| Crystal | Symmetry | System | Theory | Electronic density of states near the Fermi level (within about 0.4 eV) [states/eV per atom] |
|---|---|---|---|---|
| trigonal Ti₃ZnCN | P3̄m1 | B_C defect, 1 in 8 | HSE | 0.309 |